| crystal | symmetry | case | method | remark | axial ⁹¹Zr hyperfine coupling b (A∥ = a + 2b) [MHz] |
|---|---|---|---|---|---|
| monoclinic ZrO2 | P21/c | Cl on O's site next to Sc on Zr's site, charge +1, spin 1/2, on the O site with 3 Zr at a mean 2.09 Å, about C1 symmetry, nucleus: Zr with 7 O at 2.06 to 2.26 Å, 2.26 Å from the atom with the most spin | PBEsol on HSE06 geometries | this charge is never the stable one; the isotropic part lacks core polarization | 0.20 |